Simulation summary

Within r²SCAN, rock-salt AgBr (Fm-3m) is found to have a gap slope with pressure of -0.5 meV/GPa, a computed gap slope with log volume of 0.02 eV, a computed least direct gap slope with log volume of -3.61 eV and a hydrostatic bulk modulus of 45.5 GPa. In experiments on it, the bulk modulus is 40.6 GPa. In experiments on AgBr (phase not stated), the pressure slope of the gap is -15.1 meV/GPa (7 K, indirect exciton gap, resonant Raman scattering).

C13H10Cl2O3S (P-1) was studied in r2SCAN+rVV10 shifted to the HSE06 gap, where its refractive index at 589 nm (at 52° from a) equals 1.62, its refractive index at 589 nm (at 40° from b) equals 1.90 and its refractive index at 589 nm (at 31° from c) equals 1.96.

Within r2SCAN+rVV10, C2H5O6P (P21/c) is found to have an electrons per atom (filled shells, C 2p) of 2.2, a band centre from the valence band top (filled shells, C 2p) of -5.08 eV, an electrons per atom (filled shells, H 1s) of 0.5, a band centre from the valence band top (filled shells, H 1s) of -5.87 eV, an electrons per atom (filled shells, P 3p) of 1.1 and a band centre from the valence band top (filled shells, P 3p) of -5.57 eV.

sulvanite Cu3NbTe4 (P-43m) was studied in r2SCAN+rVV10 shifted to the HSE06 gap, where its direct absorption at 589 nm equals 1.5 per μm and its efficiency of an ideal solar cell 0.5 μm thick by direct absorption equals 14.3 %.

Within r²SCAN, Al13Os4 (C2/m) is found to have a wavelength (dip in reflectance) of 690 nm and a reflectance (dip in reflectance) of 35 %.

Within r²SCAN, VNi2Pt5 (Pbam) is found to have an electrons per atom (filled shells, V 3d) of 3.8, a band centre from the Fermi level (filled shells, V 3d) of -2.69 eV, an electrons per atom (filled shells, Ni 3d) of 8.8, a band centre from the Fermi level (filled shells, Ni 3d) of -1.94 eV, an electrons per atom (filled shells, Pt 5d) of 9.0 and a band centre from the Fermi level (filled shells, Pt 5d) of -3.85 eV.

Within r²SCAN, Am3CuGeS7 (P63) is found to have a computed band gap with spin-orbit coupling of 0.00 eV.

Within r²SCAN, Mo2Nb5W5 (C2/m) is found to have an electrons per atom (filled shells, Nb 4d) of 4.2, a band centre from the Fermi level (filled shells, Nb 4d) of -2.17 eV, an electrons per atom (filled shells, W 5d) of 4.9, a band centre from the Fermi level (filled shells, W 5d) of -2.35 eV, an electrons per atom (filled shells, Mo 4d) of 5.2 and a band centre from the Fermi level (filled shells, Mo 4d) of -2.30 eV.

Within r²SCAN, CoNi (C2/m) is found to have a formation energy of 0.0 eV/atom.

Within r²SCAN, CuSe3TiTl (P21/m) is found to have a distance to the next valence band of 0.02 eV.

Ag5PdZn6 (Immm) was studied in r²SCAN, where its wavelength (dip in reflectance) equals 480 nm and its reflectance (dip in reflectance) equals 39 %.

Within r2SCAN+rVV10, Cl6CuRb5 (C2/m) is found to have a hole mass (along [101]) of 42 m_e.

F5OV2 (P1) was studied in r2SCAN+U shifted to the HSE06 gap, where its refractive index at 589 nm (at 40° from a) equals 1.69, its refractive index at 589 nm (at 47° from b) equals 1.93 and its refractive index at 589 nm (at 50° from a) equals 2.16.

Within r²SCAN, In5IrNa (P4/mmm) is found to have a computed band gap of 0.0 eV.

As2La4PSe (P2/m) was studied in r2SCAN+rVV10, where its nearest neighbours (La–As) equals 3.03 Å, its nearest neighbours (La–P) equals 3.03 Å and its nearest neighbours (La–Se) equals 3.09 Å.

Within r2SCAN+U, O10PaPu4 (I4/m) is found to have a mean Bader charge (Pa) of 2.97 e, a mean Bader charge (Pu) of 2.44 e and a mean Bader charge (O) of -1.27 e.

Within r2SCAN+rVV10, F6H8N2Ti (P-3m1) is found to have a mean Bader charge (N) of -1.13 e, a mean Bader charge (H) of 0.51 e, a mean Bader charge (Ti) of 2.53 e and a mean Bader charge (F) of -0.72 e.

Within r²SCAN, B2FeMg2Rh5 (P4/mbm) is found to have an elastic constant (C11) of 314 GPa, an elastic constant (C12) of 142 GPa, an elastic constant (C13) of 125 GPa, an elastic constant (C33) of 392 GPa, an elastic constant (C44) of 98.1 GPa and an elastic constant (C66) of 96.5 GPa.

Within r²SCAN, AlCoNb6 (Pm-3) is found to have a plasma frequency of 3.71 eV, a rms Fermi velocity of 2.96 ×10⁵ m/s, a resistivity times mean free path of 11.6 ×10⁻¹⁶ Ω m² and a spin polarisation of current of -3 %.

Within r²SCAN, Pd2SiSnSr (P4/nmm) is found to have a mean Bader charge (Sr) of 1.41 e, a mean Bader charge (Pd) of -0.89 e, a mean Bader charge (Sn) of 0.06 e and a mean Bader charge (Si) of 0.30 e.

Sr3Cu9Si2 (Immm) was studied in r²SCAN, where its mean Bader charge (Sr) equals 1.35 e, its mean Bader charge (Cu) equals -0.37 e and its mean Bader charge (Si) equals -0.37 e.

Ba2BrLuS3 (P4/nmm) was studied in r2SCAN+rVV10 shifted to the HSE06 gap, where its refractive index at long wavelengths equals 2.15, its electronic permittivity equals 4.61, its refractive index at 589 nm equals 2.24, its birefringence at long wavelengths equals 0.007, its birefringence at 589 nm equals 0.019 and its Abbe number equals 17.

Au3La4Pt2 (P-3m1) was studied in r²SCAN, where its states at the Fermi level equals 0.65 per eV per atom.

Within r²SCAN, CeFeGe3 (I4mm) is found to have a nearest neighbours (Fe–Ge) of 2.27 Å and a nearest neighbours (Ce–Ge) of 3.10 Å.

Within r2SCAN+U+rVV10 shifted to the HSE06 gap, Br8CsFe2Pd (P1) is found to have a refractive index at 589 nm (at 32° from a) of 2.16, a refractive index at 589 nm (at 8° from b) of 2.25 and a refractive index at 589 nm (at 16° from c) of 2.27.

Within r²SCAN, L12 Mn3Sb (Pm-3m) is found to have an elastic constant (C11) of 135 GPa, an elastic constant (C12) of 38.3 GPa and an elastic constant (C44) of 39.7 GPa.

CrF2O2 (P21/c) was studied in r²SCAN, where its r2SCAN gap without the coupling equals 2.87 eV.

Within r2SCAN+U, CuMgMn4O8 (P1) is found to have a net magnetic moment of 0.5 μB/atom.

Within r²SCAN, MnSc5 (C2/m) is found to have a mean spins with what they induce (Mn) of 2.3 μB.

B2BeRh5Sc2 (P4/mbm) was studied in r²SCAN, where its plasma frequency equals 3.26 eV, its rms Fermi velocity equals 3.63 ×10⁵ m/s, its resistivity times mean free path equals 18.1 ×10⁻¹⁶ Ω m², its lowest plasma frequency equals 3.04 eV, its highest plasma frequency equals 3.67 eV and its resistivity times mean free path along best axis equals 14.1 ×10⁻¹⁶ Ω m².

Ir5Y4Zr (P4/mmm) was studied in r²SCAN, where its electrons per atom (filled shells, Y 4d) equals 2.1, its band centre from the Fermi level (filled shells, Y 4d) equals -2.86 eV, its electrons per atom (filled shells, Zr 4d) equals 2.9, its band centre from the Fermi level (filled shells, Zr 4d) equals -3.61 eV, its electrons per atom (filled shells, Ir 5d) equals 8.1 and its band centre from the Fermi level (filled shells, Ir 5d) equals -2.71 eV.

BeCl4Cs2 (Pnma) was studied in r2SCAN+rVV10, where its elastic constant (C11) equals 30.1 GPa, its elastic constant (C12) equals 11.8 GPa, its elastic constant (C13) equals 12.1 GPa, its elastic constant (C22) equals 33.8 GPa, its elastic constant (C23) equals 9.9 GPa and its elastic constant (C33) equals 31.1 GPa.